[r2SCAN] Mg2GeSe4 in Pnma, #62: shear modulus = 25 GPa, E = 65 GPa
[r2SCAN] orthorhombic PtSi: shear modulus = 77 GPa, E = 202 GPa
[r2SCAN+rVV10] ordered GeSe0.875S0.125 in P-1, #2: shear modulus = 20 GPa, E = 50 GPa
[r2SCAN+rVV10] Ca2NbO4 in Pbam, #55: shear modulus = 62 GPa, E = 162 GPa
[r2SCAN] Mg2GeSiN4 in Pc: shear modulus = 102 GPa, E = 256 GPa
[r2SCAN+D4] Y4Ir2Cl in R-3m, #166: shear modulus = 19 GPa, E = 50 GPa
[r2SCAN+rVV10] Li3Sc5Te8 in R-3m, #166: shear modulus = 33 GPa, E = 80 GPa
[r2SCAN] Zr2ZnAl3 in R-3m, #166: shear modulus = 102 GPa, E = 239 GPa